First-principles data

## Ca7Cu8MgO16 in P-4m2
HSE06 results
computed band gap: 2.62 eV

## aluminum titanate (Al2TiO5) in #38
r2SCAN results
energy of formation: -3.28 eV per atom
lab value: Al2TiO5 (rhomb, Cmcm): formation enthalpy -2607.1 kJ/mol (298 K)